Simulation summary

According to MS0, Cs_Rb (5-fold site) in Rb2SiS3 (space group No. 12) (substitution level 1/12) (remark: doubtful: it includes the strain energy of another functional's geometry) has a substitution energy of -0.07 eV. According to r2SCAN, Zr_Nb in TlNbOF4 (space group No. 5) (substitution level 1/4) (remark: doubtful: it includes the strain energy of another functional's geometry) has a substitution energy of 0.68 eV. According to PET-OMat-S (machine-learned potential), Mg_Sn in AuInSn (space group No. 131) (substitution level 1/8) has a substitution energy of -0.77 eV. At the SevenNet-l3i5 (machine-learned potential) level, Al_In in hexagonal InGaO3 (space group No. 194) (substitution level 1/8) shows a substitution energy of -2.81 eV.